Computed values

crystal; space group; case; theory; remark; result
Ir(111), with a quarter layer of O in fcc hollows (2×2); -; "surface Ir atom (bonded to 9 Ir, and to N of the adsorbate; 1.1 Å below the adsorbate-free surface's top heavy atom) beside intact adsorbed pyridine, coverage 0.98 per nm²"; r²SCAN on r²SCAN+rVV10 geometries; at best metastable, as a reacted form is lower; "Q_Bader of Ir (ground state) 0.14 e; Bader charge of Ir with the core hole (hole charge included) -0.02 e"
Si-terminated C54 TiSi2(111) with a flat, clean surface; -; cut with its top layer 0.28 Å above the next (Si) layer, primitive surface cell, with a the shortest axis and c the longest; r²SCAN + Boltzmann transport; this method missed its lab check on pure metals; "drift-momentum loss fraction 1 − p on electron scattering (specular = 0) 0.530; ⟨Δρ·d⟩ per surface, average over current directions, thick film 12.93 μΩ cm nm; resistivity size-effect coefficient per surface, Δρ × t, thick-film limit, transport along [11̄0] 12.52 μΩ cm nm; added resistivity times thickness per surface of a thick film (current perpendicular to [1-10]) 13.34 μΩ cm nm; drift-momentum loss fraction 1 − p on electron scattering, as calculated before relaxation (specular = 0) 0.521; surface-scattering contribution to the resistivity–thickness product per surface, thick-film limit, for fully diffuse scattering (p = 0) 24.38 μΩ cm nm"
gas-phase dissociative ionization e⁻ + BCl3(thf) → BCl2(thf) + Cl⁺ + 2 e⁻; -; thf: tetrahydrofuran; r²SCAN-D4//ωB97X-D3(BJ); not checked against measurements; minimum energy thermochemically required for the reaction at 0 K 17.84 eV
6-cation-layer rutile (P42/mnm) SnO₂(101) slab in vacuum; -; +2% equibiaxial strain, adsorbate-free; r²SCAN+rVV10; this method missed its lab check; "expansion (+) or contraction (−) of the 1–2 cation layer spacing relative to bulk (numbering starts at the outermost layer, both faces averaged) -1.9 %; expansion (+) or contraction (−) of the 2–3 cation layer spacing relative to bulk (numbering starts at the outermost layer, both faces averaged) 0.5 %; expansion (+) or contraction (−) of the 3–4 cation layer spacing relative to bulk (numbering starts at the outermost layer, both faces averaged) -0.2 %"
MoP; P6̄m2; freestanding 1.12 nm thick membrane with (101̄0) surface orientation, made, non-symmetric slab, 8 layers of atoms, phosphorus-terminated upper face decorated with ordered nitrogen adatoms at an areal density of 9.7 nm⁻²; RPBE on rescaled r²SCAN geometries; this method missed its lab check on elements' work functions; mean work function φ (upper and lower surfaces) 4.51 eV
the aqueous cleavage of the Sn-O bond of Sn(OH)2F-OSn(OH)3 (a cluster model of SnO2) by acid hydrolysis with H3O⁺; -; 3 further explicit waters, etchant at 1 mol/L, hydrolysis; ωB97M-V/SMD//B3LYP-D4; "this method missed its lab check; includes the metal's uptake of water; the metal may hold too few waters; forms with a further bridge, which can be much lower, were left out"; "E_elec(RC) rel. to isolated reactants -182.0 kJ mol⁻¹; transition-state electronic energy for Sn–O bond cleavage relative to separated reactants -136.7 kJ mol⁻¹; E_elec(PC) rel. to isolated reactants -162.4 kJ mol⁻¹"
CrB-type NbB; -; -; RPBE//rev-vdW-DF2; not checked against measurements; E_f -0.80 eV per atom
Al₃YN₄; Cm; substitutional arsenic impurity at the aluminum site (As_{Al}), ordered-alloy cell, site 2a, N coordination number 4, mean interatomic distance to these N atoms 1.96 Å; DFT (r2SCAN); -; "nearest-neighbor As-N distance (charge state +2) 1.82 Å; displacement of As from the lattice site in charge state +2 0.12 Å; nearest-neighbor As-N distance (charge state 0) 1.89 Å; displacement of As from the lattice site in charge state 0 0.23 Å; nearest-neighbor As-N distance (charge state -2) 2.09 Å; displacement of As from the lattice site in charge state -2 0.51 Å"
an isolated pair of neutral H and Mo atoms; -; lowest electronic state found, spin-unrestricted; scalar-relativistic r²SCAN; -; "Nα − Nβ at R = 0.05 Å 5; Nα − Nβ at R = 0.07 Å 5; Nα − Nβ at R = 0.1 Å 5; Nα − Nβ at R = 0.125 Å 5; Nα − Nβ at R = 0.15 Å 5; Nα − Nβ at R = 0.2 Å 5"
CF4 adsorbed on amorphous SiO2 with 4.1 OH per nm²; -; coverage 0.69 per nm², intact; r²SCAN+rVV10; "one small patch, and a learned potential made the glass; the surface is metastable, as it has a lower form"; "shortest adsorbate-surface F(ads)···O(surf) contact (non-bonded) 2.97 Å; largest-magnitude change in C-F bond length on adsorption (signed) 0.010 Å"
(111)-oriented Al₂Pt surface; Fm3̄m; outer planes as cut: Pt/Al/Al/Pt at depths of 0.0/0.9/2.6/3.4 Å; RPBE//rev-vdW-DF2; not checked against measurements; electron work function 4.36 eV
H atom loss from gaseous BH₂ to form BH; -; -; PBE0-D3(BJ)//ωB97X-D3(BJ); not checked against measurements; dissociation energy at 0 K 3.72 eV
InBr₃ + InBr₃ fragmentation channel of gas-phase (InBr₃)2; -; -; r²SCAN-D4//ωB97X-D3(BJ); not checked against measurements; dissociation energy at 0 K 1.17 eV
BF₃(cr); -; molecular crystal, space group P1̄, Z = 8 in the primitive cell; rev-vdW-DF2; "this method missed its lab check on differences between like compounds; melting and decomposition are ignored; this functional's sublimation energies depend on the pseudopotentials"; "common logarithm of the equilibrium vapor pressure in Pa at -200 °C -5.0; common logarithm of the equilibrium vapor pressure in Pa at -150 °C 2.3; common logarithm of the equilibrium vapor pressure in Pa at -100 °C 5.3; common logarithm of the equilibrium vapor pressure in Pa at 25 °C 8.3; temperature giving 1 Torr saturation vapor pressure over the solid 121 K"
a-Si₃N₄ with 4.3 NH₂/nm² and 4.3 NH/nm²; -; "reaction N-H* + MoO2Cl2 → N-MoO2Cl* + HCl at a full inhibitor layer of trichloro(propyl)silane (bound by Si(nPr)Cl3 + H* → SiC3H7Cl2* + HCl; 2.6 per nm²), 1.16 nm² supercell, gas pressure 10 Pa"; transition-state theory on HSE06-D3(BJ)//r²SCAN+rVV10; "not checked against measurements; from a constrained structure, not a true saddle; its edge-sharing tetrahedra may be unusually reactive; one patch of a glass that a learned potential made; the products lie above the transition state; the slab has a lower form; with estimated vibrations"; "log10 of the net turnover frequency in s⁻¹ at 250 °C, neglecting competing reactions -3.0; log10 of the net turnover frequency in s⁻¹ at 400 °C, neglecting competing reactions -2.4; log10 of the net turnover frequency in s⁻¹ at 550 °C, neglecting competing reactions -2.0"
Si(110) with H termination away from the reaction site; -; reaction GeH3C4H9(g) → GeH2C4H9* + H* (dissociative adsorption) at two bonded surface atoms (bare Si and bare Si), 1.25 nm² slab cell; transition-state theory on HSE06-D3(BJ)//r²SCAN+rVV10 with a CCSD(T) cluster correction; r2SCAN+rVV10 missed its lab check on barriers; "log10 of the rate constant in s⁻¹ from the adsorbed state at 400 °C 8.1; log10 of the rate constant in s⁻¹ from the adsorbed state at 600 °C 9.2; log10 of the rate constant in s⁻¹ from the adsorbed state at 800 °C 9.9; log10 of the rate constant in s⁻¹ from the adsorbed state at 1000 °C 10.4"
(0001) surface of 4H-SiC with every top-layer Si atom terminated by a single OH; -; "surface O atom (bonded to H and Si, and to Al of the adsorbate; level with the adsorbate-free surface's top heavy atom; one of 3 alike) beside intact adsorbed AlCl3, adsorption density 1.02 nm⁻²"; r²SCAN ΔSCF on r²SCAN+rVV10 geometries; "its lab check passed, but had no case like this; an idealized termination"; O 1s core ionization energy (relative to the vacuum level of the surface with no adsorbate, calibrated using one experimental peak) 537.76 eV
a 3-atom Co cluster on bare RuO2(110); -; lowest form found, unreacted with the surface; RPBE; "the same calculation in r2SCAN+rVV10 missed its lab check; rests on an intact structure that is metastable against reacting with the surface; the slab's magnetism may be an artefact"; "average adatom–adatom binding energy per atom of the cluster, isolated-adatom reference (positive = attractive) 0.25 eV; detachment energy of one atom to an isolated adatom 0.71 eV; formation energy per atom with respect to bulk metal 1.15 eV; binding energy per atom relative to free atoms (positive = bound) 3.21 eV"
hydroxylated α-Al2O3(0001), with 15.3 bridging OH per nm²; -; "band of the bend of OH bonded to two Al and Hf (mixed with the skeletal bend at CH bonded to two C; the 3rd highest in wavenumber of 3 such; 3 modes per cell) at the reacting site after the step O-H* + Hf(MeCp)2Me(OMe) → O-Hf(MeCp)2(OMe)* + CH4, 1.4 nm² cell"; r²SCAN+rVV10; "not checked against measurements; the product may have lower forms"; IR band intensity per simulation cell (electric field along the surface normal) 30 km/mol
gas-phase dissociation YCl2(OiPr) → YCl(OiPr) + Cl; -; -; ωB97M-V//ωB97X-D3(BJ); not checked against measurements; dissociation energy at 0 K 5.36 eV
H adatom on Al/Co-terminated CoAl(110); -; -; optB88-vdW//rev-vdW-DF2; the same calculation in rev-vdW-DF2 missed its lab check; formation energy w.r.t. H₂ gas -0.68 eV
O_i defect in amorphous In-Ga-Zn oxide, cation ratio In:Ga:Zn = 1:4:1; -; at a site where it rests at charge 0 as a peroxide ion, with O bonded to Ga at 1.90 Å, Zn at 2.00 Å, and O bonded to Ga at 2.00 Å, Ga at 2.18 Å, Fermi level at the conduction band minimum, against ½O2; HISS; "a learned potential made the glass; not checked against measurements, and a related check on crystals missed; a single hole may be bound too weakly; one site in one model"; formation energy in charge state -1 -1.00 eV
amorphous In-Ga mixed oxide with a molar In-to-Ga ratio of 3:1; -; "O atom (neighbours Ga at 1.91 Å (which has 5 O), Ga at 1.92 Å (5 O), In at 2.13 Å (5 O); H at 2.28 Å; 2.28 Å from the defect) at interstitial H (charge -1; as H on metal; nearest metals In at 1.7 Å, Ga at 2.3 Å, In at 3.0 Å, Ga at 3.2 Å and Ga at 3.2 Å)"; LAK on r²SCAN geometries; "such values missed their lab check; a learned potential made the glass; the structure isn't a minimum in HSE06; usually not the lowest form at this charge; includes a lasting rearrangement of the glass"; "C_Q (e²qQ/h) of ¹⁷O 5.97 MHz; asymmetry parameter of the nuclear quadrupole interaction 0.27"
gas-phase negative ion formation via e⁻ + SnH(NH₂) → Sn(NH₂) + H⁻; -; -; B2GP-PLYP-D3(BJ)//ωB97X-D3(BJ); not checked against measurements; minimum energy thermochemically required for the reaction at 0 K 2.10 eV
clean Mo(110); -; "reaction [C5H4N]* + Mo(CO)6 → [C5H4N]Mo(CO)5* + CO at a full inhibitor layer of pyridine (bound by pyridine → C5H4N* + ½ H2; 4.6 per nm²), lateral cell area: 1.54 nm²"; optB88-vdW//r²SCAN+rVV10; "not checked against measurements; a higher saddle may lie on the way; from a constrained structure, not a true saddle"; "saddle-point energy relative to the isolated reactants 3.16 eV; activation energy Ea referenced to the adsorbed state 3.73 eV"
gaseous GeMe3(acac); -; name: (acetylacetonato)trimethylgermane; ωB97X-D3(BJ); -; "Hirshfeld charge on Ge 0.48 e; min. Hirshfeld charge per Me ligand -0.10 e; most positive Hirshfeld partial charge among the CH3 ligands -0.07 e; sum of Hirshfeld atomic charges over the acetylacetonate ligand -0.22 e"
wurtzite-structure AlN containing 16.7 at.% magnesium and 16.7 at.% hafnium relative to total cations; -; (0001) film, equibiaxial strain +2%, one SQS realization (Al₃₂Mg₈Hf₈N₄₈), single polarization domain; DFT (r2SCAN); the same calculation in r2SCAN+rVV10 missed its lab check; d33,eff of a clamped film along the film normal 16.52 pm/V
gas-phase reaction Te(NEtMe)2 + H2O → Te(NEtMe)(OH) + HNEtMe; -; -; r²SCAN-D4//PBE0-D3(BJ); "not checked against measurements; the barrier from the reactants' complex may be much higher"; ΔH‡ (298 K), one step, relative to separated reactants 14.8 kJ mol⁻¹
InGaZnO₄ in a low-density amorphous state at 4.75 g/cm³; -; Zn atom (bonded to 4 O at 1.96 to 2.04 Å), defect-free, melt-quenched sample 7; LAK on r²SCAN geometries; "such values missed their lab check; a learned potential made the glass"; ⁶⁷Zn NMR quadrupolar coupling parameter C_Q -13.5 MHz
IrPdB; Fdd2; r2SCAN structure, axes c < a < b; DFT (r2SCAN); -; "product of bulk resistivity and electron mean free path for current along a, with constant mean free path 14.4 ×10⁻¹⁶ Ω m²; ρ₀λ product along b (constant mean free path approximation) 25.5 ×10⁻¹⁶ Ω m²; (ρ₀λ)_c, constant mean free path 14.3 ×10⁻¹⁶ Ω m²; ρ·λ (constant-MFP model, with ρ taken as 3/Tr σ) 16.8 ×10⁻¹⁶ Ω m²"
SiO₂/Si(001) structure after nitridation; -; "Si atom (bonded to 1 O at 1.68 Å and 2 Si at 2.40 Å; 2.5 Å from the defect's centre; 1.3 Å into the Si from the interface) at a regular Si-Si bond with added F (charge -1; 1.2 Å into the Si from the interface) in a stack"; HSE06 ΔSCF; "atoms' shifts narrowly missed their lab check; one small model of the interface; atoms move off their sites; the frozen core made Si's shifts 12% too large in test molecules"; ΔBE (Si 2p, same atom, with defect minus without) -1.17 eV
cristobalite-like GeSe2; I-42d; Sn on Se's site, in the growth that favours it most, with chemical potentials relative to the elements of -0.54 eV for Sn and -0.42 eV for Se; r²SCAN+rVV10 with HSE06 band edges; "not converged with the cell's size; not checked against measurements"; "charge-state +2 formation energy (EF at the VB maximum) 0.09 eV; charge-state +1 formation energy (EF at the VB maximum) 0.88 eV; charge-state 0 formation energy (EF at the VB maximum) 1.28 eV; charge-state -1 formation energy (EF at the VB maximum) 3.10 eV; charge-state -2 formation energy (EF at the VB maximum) 4.75 eV; formation energy with the Fermi level at midgap 1.28 eV"